We ran r2SCAN on an O atom (bonded to 2 In and 2 Zn; 3.90 Å from the defect) at an O vacancy (charge 0; the missing O was bonded to 1 In and 3 Zn; nearest metals In at 1.7 Å, Zn at 2.0 Å, Zn at 2.3 Å, Zn at 2.5 Å and Zn at 3.4 Å) in In-Ga-Zn oxide (amorphous, 3:1:2 metal atomic ratio) (remark: not checked against measurements; a learned potential made the glass; it may ionize in a larger cell; with the core hole its sign may differ) and found that its initial-state ΔBE(O 1s) vs. the O mean in the defect-free film is 0.14 eV and its initial-state ΔBE(O 1s) vs. the same atom without the defect is 0.01 eV.
We ran r2SCAN on an In atom (bonded to 5 O and 1 H; to 6 O without the defect; 1.96 Å from the defect) at an O vacancy holding two H (charge +2; as one H on metal and a hydroxyl; the missing O was bonded to 2 In and 1 Zn; nearest metals In at 2.1 Å, Zn at 2.1 Å, In at 2.2 Å, Ga at 2.9 Å and Zn at 3.4 Å) in amorphous InGaZnO₄ quenched at 3 K/ps (remark: such values missed their lab check, which had only other elements; a learned potential made the glass; the sign means little, as η is near 1) and found that its ¹¹⁵In quadrupolar coupling constant C_Q is 177 MHz and its ηQ is 0.91.